DFT results

We ran HISS on C replacing O, plus added H, near the interface of an amorphous SiO2 layer on amorphous InGaZnO4 (6.7 Å into the amorphous InGaZnO4 from interface 2) (remark: one site in one model; the glass itself may hold the carrier; the passivant doesn't stay bonded at the defect; a nearby site is lower; a lower state of another sort isn't counted; includes a wider rearrangement of the stack; an unsure charge correction; its depth differs with its charge; the same calculation in HSE06 missed its lab check) and found that its transition level above valence band of amorphous InGaZnO4 (+7/+3) is 3.15 eV.
When N on O's site near the interface of amorphous Al2O3 on amorphous InGaZnO4 (6.5 Å into the amorphous InGaZnO4 from interface 1) is calculated with TASK (remark: one site in one model; the glass itself may hold the carrier; includes a wider rearrangement of the stack; a lower state of another sort isn't counted; an unsure charge correction; its depth differs with its charge; the same calculation in HSE06 missed its lab check), the transition level above valence band of amorphous InGaZnO4 (+7/+5) is 0.41 eV and the transition level above valence band of amorphous InGaZnO4 (+5/+3) is 0.48 eV.
We ran TASK on a near-interface oxygen vacancy in the a-HfO2/a-InGaZnO4 stack with 2 La substituted for 2 Hf next to the vacancy (5.7 Å into the amorphous HfO2 from interface 1) (remark: one site in one model; a metastable level in HSE06; the same calculation in HSE06 missed its lab check) and found that its transition level above valence band of amorphous InGaZnO4 (+1/0) is 0.56 eV.